HSEsol predicts that monoclinic ordered Fr₂KI₂.₅Br₀.₅ in C2/m (remark: doubtful: it includes the strain energy of another functional's geometry) has a formation energy referenced to the P-3m1 phases of Fr₂KI₃ and Fr₂KBr₃ of 1.708 meV/atom.